r²SCAN run on As₅Ga₂In₄P (Cm, no. 8) finished: harmonic mean of the directional hole effective masses = 0.069 mₑ, formation energy referenced to the Imm2 phases of In₂GaP₃ and In₂GaAs₃ = 5.495 meV/atom
GGA-PBE run on ordered Sc₀.₆In₀.₄N (I4/mmm, no. 139) (remark: doubtful: the gap is so narrow that the bands may be inverted) finished: harmonic mean of the directional hole effective masses = 0.477 mₑ
PBE+D3(BJ) run on CsSrCl3 (Cmcm) finished: harmonic mean of the directional hole effective masses = 1.772 mₑ
r2SCAN+D3(BJ) run on HfSSe (C2/m), sheet, 2 layers finished: harmonic mean of the directional hole effective masses = 0.208 mₑ
PBE+D3(BJ) run on Mo₂O₈Zr (P3̄m1, no. 164), sheet, 2 layers finished: harmonic mean of the directional hole effective masses = 5.287 mₑ
r2SCAN+D3(BJ) run on HfSn2S5Se (Cm), sheet, 1 layer finished: harmonic mean of the directional hole effective masses = 0.384 mₑ
rev-vdW-DF2 run on GaInN₁₂Sc₄Y₆ (C2/m, no. 12) finished: harmonic mean of the directional hole effective masses = 0.423 mₑ
GGA-PBEsol run on ordered Mg₀.₅Zn₀.₅Ga₀.₅Al₁.₅O₄ (R3m, no. 160) (remark: doubtful) finished: harmonic mean of the directional hole effective masses = 1.285 mₑ
PBEsol+D3(BJ) run on ordered Ga₀.₅Al₀.₅Sb₀.₂₅As₀.₇₅ (Fmm2, no. 42) finished: harmonic mean of the directional hole effective masses = 0.106 mₑ
rVV10 run on WMoO6 (Pmn21) finished: harmonic mean of the directional hole effective masses = 1.851 mₑ, VRH shear modulus G = 48.49 GPa, E_VRH = 116.4 GPa
r²SCAN run on 3R-MoSe₂ finished: harmonic mean of the directional hole effective masses = 0.829 mₑ; vs experiment: MoSe2 (phase not stated): hole mass 0.75 m_e (monolayer, spin-resolved, heavier of two spin-split valence bands)
DFT-LDA run on 3R-MoSSe (R3m) finished: harmonic mean of the directional hole effective masses = 0.751 mₑ
GGA-PBE run on Ge₂PbSi₂₀Sn (P1, no. 1) (remark: doubtful: the gap is so narrow that the bands may be inverted) finished: harmonic mean of the directional hole effective masses = 0.195 mₑ
rSCAN run on ordered BaZr₀.₅Ti₀.₅O₃ (P4mm, no. 99) (remark: doubtful) finished: harmonic mean of the directional hole effective masses = 1.247 mₑ
GGA-PBE run on AlInBPAs2 (C2221) finished: harmonic mean of the directional hole effective masses = 0.182 mₑ, formation energy referenced to the I4̄m2 phases of In₂BPAs₂ and Al₂BPAs₂ = 4.636 meV/atom
GGA-PBEsol run on Lu₃Ni₄Sb₄Y (P4̄3m, no. 215) (remark: doubtful: the gap is so narrow that the bands may be inverted) finished: harmonic mean of the directional hole effective masses = 0.243 mₑ
DFT-LDA run on MoSeTe (P63mc), sheet, 1 layer finished: harmonic mean of the directional hole effective masses = 0.807 mₑ
rev-vdW-DF2 run on ordered Ge₁.₅SnSi₀.₅N₄ (Pm, no. 6) (remark: doubtful) finished: harmonic mean of the directional hole effective masses = 3.447 mₑ
r²SCAN run on HfO₁₄SnTi₂Y₄ (C2/m, no. 12) (remark: doubtful) finished: harmonic mean of the directional hole effective masses = 1.162 mₑ
GGA-PBE run on InGaScAlO6 (Cm) (remark: doubtful) finished: harmonic mean of the directional hole effective masses = 2.801 mₑ
rev-vdW-DF2 run on Sn2Ge6S3Se5 (Pm), sheet, 2 layers finished: harmonic mean of the directional hole effective masses = 0.363 mₑ
r²SCAN run on Hf2ZrSnO8 (I-42m) finished: harmonic mean of the directional hole effective masses = 1.567 mₑ
r²SCAN run on AlO₃Y (P3m1, no. 156) finished: harmonic mean of the directional hole effective masses = 1.334 mₑ
PBE+D3(BJ) run on ordered Sn₀.₅Ge₀.₅S₂ (I4₁/a, no. 88), sheet, 2 layers (remark: doubtful) finished: harmonic mean of the directional hole effective masses = 0.780 mₑ
rev-vdW-DF2 run on ordered GeSe₀.₅Te₀.₅ (P2₁/m, no. 11), sheet, 2 layers (remark: doubtful: the cells may differ in a second way, such as a distortion that only some of them made, so their differences needn't come from the stated change) finished: harmonic mean of the directional hole effective masses = 0.097 mₑ
GGA-PBEsol run on ordered CsBr₀.₇₅Cl₀.₂₅ (Im3̄m, no. 229) finished: harmonic mean of the directional hole effective masses = 1.024 mₑ, VRH shear modulus G = 9.79 GPa, E_VRH = 24.50 GPa, highest Γ-point phonon frequency of the simulation cell = 87.39 cm⁻¹, formation energy referenced to the Pm3̄m phases of CsBr and CsCl = 5.487 meV/atom, Hill-averaged Poisson ratio = 0.251
DFT-LDA run on CdS₃Se₃Zn₅ (Cm, no. 8) finished: harmonic mean of the directional hole effective masses = 0.320 mₑ
GGA-PBE run on ordered Ba₂Zr₀.₅Ti₀.₅SnO₆ (I4/mmm, no. 139) (remark: doubtful) finished: harmonic mean of the directional hole effective masses = 1.421 mₑ
DFT-LDA run on ordered Na₀.₅Li₀.₅Si₂N₃ (Cm, no. 8) finished: harmonic mean of the directional hole effective masses = 2.292 mₑ
PBEsol+D3(BJ) run on defect chalcopyrite CdIn₂Se₄ (I4̄, no. 82) finished: harmonic mean of the directional hole effective masses = 0.258 mₑ
GGA-PBE run on C₂CdCoO₆ (R3̄, no. 148) (remark: doubtful) finished: harmonic mean of the directional hole effective masses = 8.722 mₑ
GGA-PBEsol run on Cd6Se3TeS2 (Cm) finished: harmonic mean of the directional hole effective masses = 0.174 mₑ, formation energy referenced to the R3m phases of Cd₂SeTe and Cd₂SeS = -0.936 meV/atom